HfNi₆Ge₆ (P6/mmm, no. 191) (biaxially strained by -0.75% in the (0001) plane) was studied in HSE06, where its computed VBM–CBM gap equals 0.0 eV.
Within r2SCAN, ordered Zr₀.₅Ti₀.₅N (C2/m, no. 12) (uniaxially strained by -4.5% along [100], zero transverse strain) is found to have a computed VBM–CBM gap of 0.0 eV.